DFT results

* trigonal GaFe4KO8 (P3): r²SCAN ρ 4.54 g/cm^3, decomposition energy (negative if stable) 41 meV per atom, cohesive energy of the solid 4.97 eV/atom